DFT results

With r²SCAN, we obtain for Cd$_{8}$Pd$_{4}$Na in I4/mmm, no. 139 a −ΔE for reaction with Mg(s) of 0.57 eV per Mg atom and a first-step mass gain due to Mg uptake of 2.2 %.

Calculations on Cd$_{8}$Ni$_{4}$Li in I4/mmm, no. 139 with r²SCAN (remark: the crystal is unstable) yield a −ΔE for reaction with Mg(s) of 0.95 eV per Mg atom.

Calculations on SnMgCs$_{2}$ in Cmcm, no. 63 with r²SCAN yield a −ΔE for reaction with Mg(s) of 0.00 eV per Mg atom and a first-step mass gain due to Mg uptake of 0.0 %.

With r²SCAN, we obtain for ScNiP in Pnma a −ΔE for reaction with Mg(s) of 0.00 eV per Mg atom and a first-step mass gain due to Mg uptake of 0.0 %.

Calculations on Al$_{5}$Ni$_{2}$Zr in I4/mmm, no. 139 with r²SCAN yield a −ΔE for reaction with Mg(s) of 0.00 eV per Mg atom and a first-step mass gain due to Mg uptake of 0.0 %.

With r²SCAN, we obtain for ScCu$_{3}$O$_{6}$ in C2/m, no. 12 (remark: the crystal is unstable) a −ΔE for reaction with Mg(s) of 8.50 eV per Mg atom.

Calculations on Ti$_{2}$Se in P6$_{3}$/mmc, no. 194 with r²SCAN (remark: the crystal is unstable) yield a −ΔE for reaction with Mg(s) of 1.47 eV per Mg atom.

With r²SCAN, we obtain for Hf$_{3}$Sc in P6$_{3}$/mmc, no. 194 (remark: the crystal is unstable) a −ΔE for reaction with Mg(s) of 0.14 eV per Mg atom.

Calculations on Ga$_{4}$InAs$_{4}$P in R3m, no. 160 with r2SCAN+rVV10 (remark: the crystal is unstable) yield a −ΔE for reaction with Mg(s) of 0.95 eV per Mg atom.

Calculations on Ti$_{3}$Si in Pm$\bar{3}$m, no. 221 with r²SCAN yield a −ΔE for reaction with Mg(s) of 0.00 eV per Mg atom and a first-step mass gain due to Mg uptake of 0.0 %.

With r²SCAN, we obtain for Sc$_{7}$Si$_{2}$Te$_{2}$ in Imm2, no. 44 (remark: the crystal is unstable) a −ΔE for reaction with Mg(s) of 0.03 eV per Mg atom.

Calculations on Mg3Co2Ga7 in C2/c with r²SCAN yield a −ΔE for reaction with Mg(s) of 0.17 eV per Mg atom and a first-step mass gain due to Mg uptake of 7.2 %.

With r2SCAN+rVV10, we obtain for Be$_{3}$Co in Fm$\bar{3}$m, no. 225 a −ΔE for reaction with Mg(s) of 0.00 eV per Mg atom and a first-step mass gain due to Mg uptake of 0.0 %.

Calculations on Ni$_{6}$Ca$_{2}$P$_{5}$ in I4/mmm, no. 139 with r²SCAN (remark: the crystal is unstable) yield a −ΔE for reaction with Mg(s) of 1.41 eV per Mg atom.

With r²SCAN, we obtain for Ga$_{2}$GeTe in I$\bar{4}$2d, no. 122 a −ΔE for reaction with Mg(s) of 1.15 eV per Mg atom and a first-step mass gain due to Mg uptake of 7.2 %.

Calculations on NiUAs$_{2}$ in P4/nmm, no. 129 with r²SCAN (remark: the crystal is unstable) yield a −ΔE for reaction with Mg(s) of 1.17 eV per Mg atom.